First-principles data

HSE06 hybrid DFT gives Cl substituting for S (site 2 of 6) in a sheet of W4MoS6Te4 (1 in 18) (remark: doubtful) a computed largest Eg near the Fermi energy of 1.012 eV, a total spin moment ms of the cell of 1 Bohr magnetons and a largest atomic spin magnetic moment of 0.653 Bohr magnetons. r2SCAN meta-GGA gives a (010) slab of Na2PtS2 (space group #71) (t_film = 13.2 Å) an average nearest-neighbor distance of 2.528 Å, a film thickness t from the outermost nuclear positions of 12.53 Å and a minimum nearest-neighbour distance of 2.347 Å. DFT (PBEsol) predicts that a (110)-oriented film of Y2ZnIn (approximately 8 Å thick, with Al on the outermost In sites) has a density of states within about 0.2 eV of the Fermi energy of 0.862 states/eV per atom. r²SCAN+SOC predicts that Ba substituting for Y (15-fold site) in Y5Si3 (space group P63/mcm) (1 in 20) has a substitution energy E_sub of 1.76 eV.